Computed values

[hybrid DFT (HSE06)] GeSiN2O [Cc, no. 9]: theoretical bandgap energy = 5.57 eV
[LAK] Ca2HfZrGe2O10 [P-1, no. 2] (remark: doubtful: it includes the strain energy of another functional's geometry): E_mix (ref. CaHfGeO5 and CaZrGeO5, both C2/c) = -1.776 meV atom⁻¹
[DFT (r2SCAN)] Ge2Si3 [R3m]: cell length a = 3.907 angstrom, c-axis length = 47.83 angstrom, crystal density = 3.617 g/cc, ⟨dNN⟩ = 2.382 angstrom
[hybrid DFT (HSE06)] Ba2CuZn [R3m]: heat of formation = -0.13 eV atom⁻¹